Computed values

crystal	system	functional	remark	BDE at 0 K [eV]
gas-phase dissociation Te(NH2)(NEtMe) → Te(NEtMe) + NH2	-	PBE0-D3(BJ)//ωB97X-D3(BJ)	not checked against measurements	2.13
the gas-phase dissociation PO(OMe)2 → P(OMe)2 + O	-	CCSD(T)//ωB97X-D3(BJ)	not checked against measurements	5.38
gas-phase dissociation ZrCl(NMe2) → Zr(NMe2) + Cl	-	PBE0-D3(BJ)//ωB97X-D3(BJ)	not checked against measurements; a ground state's spin is unsure	5.41
the gas-phase dissociation GaMe2(OAc) → GaMe(OAc) + CH3	-	r²SCAN-D4//ωB97X-D3(BJ)	not checked against measurements	3.07
gas-phase dissociation 4-CF3C6H4NH2 → C7H5F3N (SMILES [NH]c1ccc(C(F)(F)F)cc1) + H	parent molecule: 4-(trifluoromethyl)aniline	r²SCAN-D4//ωB97X-D3(BJ)	not checked against measurements	3.81
gas-phase dissociation BH2(NMe3) → BH(NMe3) + H	-	CCSD(T)//ωB97X-D3(BJ)	not checked against measurements; a ground state's spin is unsure	4.06
reaction SiFClBr2(g) → SiClBr2(g) + F(g)	-	B2GP-PLYP-D3(BJ)//ωB97X-D3(BJ)	not checked against measurements	6.38
gas-phase dissociation ReO(OMe) → ReO + OCH3	-	ωB97M-V//ωB97X-D3(BJ)	not checked against measurements; a ground state's spin is unsure; lacks the spin-orbit correction	4.63
Bi(OH)2 + OH dissociation channel of the isolated Bi(OH)3 molecule	-	ωB97M-V//ωB97X-D3(BJ)	not checked against measurements	3.35
gas-phase dissociation Si(NMe2)3(OMe) → Si(NMe2)3 + OCH3	-	ωB97M-V//ωB97X-D3(BJ)	not checked against measurements	5.23
gas-phase dissociation HNEtMe → NEtMe + H	parent molecule: ethylmethylamine	CCSD(T)//ωB97X-D3(BJ)	not checked against measurements	3.95
gas-phase dissociation BCl2(NHtBu) → BCl(NHtBu) + Cl	-	PBE0-D3(BJ)//ωB97X-D3(BJ)	not checked against measurements	5.02
RhF + NH2 dissociation channel of the isolated RhF(NH2) molecule	-	r²SCAN-D4//ωB97X-D3(BJ)	not checked against measurements; a ground state's spin is unsure; an electronic state is unsure	2.96
the gas-phase dissociation Fe(OH)(Me-amd) → Fe(Me-amd) + OH	Me-amd: N,N'-dimethylacetamidinato	B2GP-PLYP-D3(BJ)//ωB97X-D3(BJ)	not checked against measurements; a ground state's spin is unsure	4.70
gas-phase dissociation GaMe2(OMe) → GaMe(OMe) + CH3	-	B2GP-PLYP-D3(BJ)//ωB97X-D3(BJ)	not checked against measurements	3.12
FeH(CO)2 + CO dissociation channel of the isolated FeH(CO)3 molecule	-	B2GP-PLYP-D3(BJ)//ωB97X-D3(BJ)	not checked against measurements; a ground state's spin is unsure; spin-contaminated	2.49
Pt(CO)2 + H2O dissociation channel of the isolated Pt(CO)2(OH2) molecule	-	B2GP-PLYP-D3(BJ)//ωB97X-D3(BJ)	not checked against measurements	0.12
the gas-phase dissociation SeMe(vinyl) → SeMe + C2H3	-	B2GP-PLYP-D3(BJ)//ωB97X-D3(BJ)	not checked against measurements	3.10
reaction H2O(g) → OH(g) + H(g)	-	r²SCAN-D4//ωB97X-D3(BJ)	not checked against measurements	4.87
gas-phase dissociation PMe2(iPr) → PMe(iPr) + CH3	-	CCSD(T)//ωB97X-D3(BJ)	not checked against measurements	3.14
the gas-phase dissociation TaF5(PMe3) → TaF5 + PMe3	-	B2GP-PLYP-D3(BJ)//ωB97X-D3(BJ)	not checked against measurements	1.40
gas-phase dissociation pyrazine → C4H3N2 (SMILES [c]1cnccn1) + H	-	ωB97M-V//ωB97X-D3(BJ)	not checked against measurements	4.62
gas-phase dissociation AlH2(tBu) → AlH(tBu) + H	-	PBE0-D3(BJ)//ωB97X-D3(BJ)	not checked against measurements	3.34
gas-phase dissociation TaCl3(OMe) → TaCl2(OMe) + Cl	-	PBE0-D3(BJ)//ωB97X-D3(BJ)	not checked against measurements	4.35